DFT results

ScGaO$_{3}$ in C2/c, (001) face, top layer 3 O, then Ga by r2SCAN meta-GGA => occupied surface-state level above the bulk VBM 0.31 eV, E$_{CBM}$ − E$_{SS}$ (lowest unoccupied surface state) 0.17 eV, half the trace of the surface stress tensor (tensile positive) 0.0 N/m
Sr$_{5}$Ge$_{2}$N$_{6}$ in C2/c, (001) face, top layer Sr, then N by r2SCAN meta-GGA => occupied surface-state level above the bulk VBM 0.21 eV, E$_{CBM}$ − E$_{SS}$ (lowest unoccupied surface state) 0.46 eV, half the trace of the surface stress tensor (tensile positive) -1.5 N/m
Ba$_{3}$CaSb$_{2}$O$_{9}$ in C2/c, (001) face, top layer half a layer of Ca, then O by r2SCAN meta-GGA => occupied surface-state level above the bulk VBM 0.21 eV, E$_{CBM}$ − E$_{SS}$ (lowest unoccupied surface state) 0.83 eV, half the trace of the surface stress tensor (tensile positive) -0.2 N/m
kukharenkoite-(La) (Ba$_{2}$La(CO$_{3}$)$_{3}$F), (013) face, top layer F, then 4 O by r2SCAN meta-GGA => occupied surface-state level above the bulk VBM 0.20 eV, half the trace of the surface stress tensor (tensile positive) 0.6 N/m
β-TeO$_{2}$, (100) face, top layer Te, then O by r2SCAN+rVV10 => occupied surface-state level above the bulk VBM 0.15 eV, half the trace of the surface stress tensor (tensile positive) -0.4 N/m
NaBeAs in P6$_{3}$/mmc, (10$\bar{1}$0) face, top layer half a layer of Na, then BeAs by r2SCAN meta-GGA => occupied surface-state level above the bulk VBM 0.15 eV, half the trace of the surface stress tensor (tensile positive) -0.2 N/m
double perovskite NiMnSc$_{2}$O$_{6}$, (001) face, top layer half a layer of Sc$_{2}$O$_{2}$, then O by r2SCAN+U => occupied surface-state level above the bulk VBM 0.35 eV, half the trace of the surface stress tensor (tensile positive) -0.3 N/m
Ni2V2O7 in P21/c, (010) surface, ending in O (out of Ni2O5) over V, O, Ni2O4 (out of Ni2O5) and O by r2SCAN+U => occupied surface-state level above the bulk VBM 0.16 eV, half the trace of the surface stress tensor (tensile positive) 0.6 N/m
CaFeF5 in P21/c, (001) surface, ending in half a plane of F over F, Fe, F, F, F, 2 Ca, F, F, F, Fe, F, 2 F and F by r2SCAN+U => occupied surface-state level above the bulk VBM 0.34 eV, E$_{CBM}$ − E$_{SS}$ (lowest unoccupied surface state) 0.10 eV, half the trace of the surface stress tensor (tensile positive) 0.4 N/m
NaInS$_{2}$ in R$\bar{3}$m, (10$\bar{1}$1) face, top layer half a layer of Na, then S by r2SCAN meta-GGA => occupied surface-state level above the bulk VBM 0.22 eV, half the trace of the surface stress tensor (tensile positive) 0.7 N/m
triclinic NiV$_{2}$O$_{6}$, (110) face, top layer O, then half a layer of O, O, V and V$_{2}$O$_{2}$ by r2SCAN+U => occupied surface-state level above the bulk VBM 0.26 eV, half the trace of the surface stress tensor (tensile positive) 1.3 N/m
Ca$_{2}$RhNbO$_{6}$ in P2$_{1}$/c, (010) face, top layer 2 O, then Ca by r2SCAN meta-GGA => occupied surface-state level above the bulk VBM 0.41 eV, E$_{CBM}$ − E$_{SS}$ (lowest unoccupied surface state) 0.17 eV, half the trace of the surface stress tensor (tensile positive) 0.3 N/m
Ba$_{3}$In$_{4}$O$_{9}$ in R32, (01$\bar{1}$2) face, top layer half a layer of BaO, then O by r2SCAN meta-GGA => occupied surface-state level above the bulk VBM 0.18 eV, half the trace of the surface stress tensor (tensile positive) 1.1 N/m
Ba2CaC6O6N6 in R-3, (01-12) surface, ending in O (out of BaO) over Ba (out of BaO) and C by r2SCAN meta-GGA => occupied surface-state level above the bulk VBM 0.64 eV, half the trace of the surface stress tensor (tensile positive) 1.1 N/m
NiHfF6 in Fm-3m, (210) surface, ending in F (out of NiHfF4) over half a plane of F, NiHfF3 (out of NiHfF4) and 2 F by r2SCAN+U => occupied surface-state level above the bulk VBM 0.12 eV, E$_{CBM}$ − E$_{SS}$ (lowest unoccupied surface state) 1.54 eV, half the trace of the surface stress tensor (tensile positive) 0.4 N/m
K$_{3}$LiP$_{2}$O$_{7}$ in C222$_{1}$, (110) face, top layer O, then Li and O by r2SCAN meta-GGA => occupied surface-state level above the bulk VBM 0.75 eV, E$_{CBM}$ − E$_{SS}$ (lowest unoccupied surface state) 0.74 eV, half the trace of the surface stress tensor (tensile positive) -0.2 N/m
YZnAsO in P4/nmm, (102) face, top layer ZnO, then As by r2SCAN meta-GGA => occupied surface-state level above the bulk VBM 0.37 eV, half the trace of the surface stress tensor (tensile positive) 1.4 N/m
CsUVO$_{6}$ in P2$_{1}$/c, (001) face, top layer O, then V by r2SCAN meta-GGA => occupied surface-state level above the bulk VBM 0.13 eV, half the trace of the surface stress tensor (tensile positive) 0.0 N/m
SrSnF$_{6}$ in Fm$\bar{3}$m, (110) face, top layer 2 F, then SrSnF$_{2}$ by r2SCAN meta-GGA => occupied surface-state level above the bulk VBM 1.66 eV, half the trace of the surface stress tensor (tensile positive) 0.2 N/m
CoP$_{2}$ in P2$_{1}$/c, (010) face, top layer P, then Co by r2SCAN meta-GGA => occupied surface-state level above the bulk VBM 0.29 eV, half the trace of the surface stress tensor (tensile positive) 0.1 N/m
Föppl-structure Li$_{2}$O$_{2}$, (10$\bar{1}$1) face, top layer half a layer of Li, then Li and O by r2SCAN meta-GGA => occupied surface-state level above the bulk VBM 0.18 eV, half the trace of the surface stress tensor (tensile positive) 0.0 N/m
YAlGeO$_{5}$ in Pbam, (100) face, top layer 2 O, then Ge, 2 O, Y and Al$_{2}$O$_{2}$ by r2SCAN meta-GGA => occupied surface-state level above the bulk VBM 0.67 eV, E$_{CBM}$ − E$_{SS}$ (lowest unoccupied surface state) 0.58 eV, half the trace of the surface stress tensor (tensile positive) 0.5 N/m
MgNiO$_{3}$ in R$\bar{3}$, (01$\bar{1}$2) face, top layer O, then O and Mg by r2SCAN+U => occupied surface-state level above the bulk VBM 0.41 eV, E$_{CBM}$ − E$_{SS}$ (lowest unoccupied surface state) 0.33 eV, half the trace of the surface stress tensor (tensile positive) 0.5 N/m
BaGaSbO$_{5}$ in C2/c, (110) face, top layer O, then Ba by r2SCAN meta-GGA => occupied surface-state level above the bulk VBM 1.03 eV, half the trace of the surface stress tensor (tensile positive) 0.2 N/m
AlMoO$_{4}$ in Cmmm, (010) face, top layer O, then AlMoO$_{2}$ by r2SCAN+U => occupied surface-state level above the bulk VBM 0.69 eV, half the trace of the surface stress tensor (tensile positive) 1.1 N/m
SrBiTaO$_{6}$ in P$\bar{3}$1c, (0001) face, top layer half a layer of Sr, then 3 O by r2SCAN meta-GGA => occupied surface-state level above the bulk VBM 0.14 eV, half the trace of the surface stress tensor (tensile positive) -1.2 N/m
Ba$_{2}$BiInS$_{5}$ in Cmc2$_{1}$, (010) face, top layer S, then S by r2SCAN+rVV10 => occupied surface-state level above the bulk VBM 0.31 eV, half the trace of the surface stress tensor (tensile positive) 0.3 N/m
YP5 in P21/m, (10-2) surface, ending in half a plane of P over YP2 by r2SCAN meta-GGA => occupied surface-state level above the bulk VBM 0.30 eV, half the trace of the surface stress tensor (tensile positive) 0.3 N/m
B2 BaS, (110) face, top layer BaS, then BaS by r2SCAN+rVV10 => occupied surface-state level above the bulk VBM 0.50 eV, half the trace of the surface stress tensor (tensile positive) 1.0 N/m
FeSbO2F2 in C2/c, (110) surface, ending in half a plane of F over half a plane of Fe, F, half a plane of F and SbO by r2SCAN+U => occupied surface-state level above the bulk VBM 0.23 eV, half the trace of the surface stress tensor (tensile positive) -0.3 N/m
Zn$_{2}$Mo$_{3}$O$_{8}$ in P6$_{3}$mc, (11$\bar{2}$0) face, top layer O, then half a layer of O and Mo by r2SCAN+U => occupied surface-state level above the bulk VBM 0.77 eV, half the trace of the surface stress tensor (tensile positive) -0.4 N/m
orthorhombic TmVO$_{3}$, (121) face, top layer 2 O, then 2 O and O by r2SCAN+U (remark: 4f levels left out) => occupied surface-state level above the bulk VBM 0.15 eV, half the trace of the surface stress tensor (tensile positive) 1.4 N/m